Ba3Pt4Al4 (space group Cmcm) | DFT (r2SCAN) | elastic constant (C44) -0.1 GPa | elastic constant (C55) 20.6 GPa | elastic constant (C66) 22.0 GPa
U₃F₁₂·H₂O (space group #8) | r2SCAN+U | elastic constant (C46) 8.2 GPa
C₃₀H₁₈O₆ (space group #2) | r2SCAN+rVV10 | elastic constant (C44) 5.2 GPa | elastic constant (C55) 3.0 GPa | elastic constant (C66) 7.3 GPa | elastic constant (C14) 0.9 GPa | elastic constant (C15) 0.4 GPa | elastic constant (C16) -2.8 GPa
ZnV₂O₂F₈ (space group #2) | r2SCAN+rVV10 | elastic constant (C11) 46.9 GPa | elastic constant (C12) 19.6 GPa | elastic constant (C13) 3.2 GPa | elastic constant (C22) 80.8 GPa | elastic constant (C23) 11.5 GPa | elastic constant (C33) 25.4 GPa
Nb₅W (space group #65) | DFT (r2SCAN) | elastic constant (C11) 226 GPa | elastic constant (C12) 196 GPa | elastic constant (C13) 158 GPa | elastic constant (C22) 234 GPa | elastic constant (C23) 150 GPa | elastic constant (C33) 276 GPa
C₂H₉N₅O₇ (space group #2) | r2SCAN+rVV10 | elastic constant (C45) 5.7 GPa | elastic constant (C46) -2.9 GPa | elastic constant (C56) 0.5 GPa
Ag₇NiF₁₂ (space group #148) | r2SCAN+U | elastic constant (C11) 36.6 GPa | elastic constant (C12) 17.5 GPa | elastic constant (C13) 16.2 GPa | elastic constant (C33) 31.0 GPa | elastic constant (C44) 7.0 GPa | elastic constant (C14) 1.2 GPa
C₂H₉FeNO₇P₂ (space group #2) | r2SCAN+U+rVV10 | elastic constant (C44) 12.6 GPa | elastic constant (C55) 16.3 GPa | elastic constant (C66) 27.0 GPa | elastic constant (C14) -5.0 GPa | elastic constant (C15) -9.0 GPa | elastic constant (C16) -6.6 GPa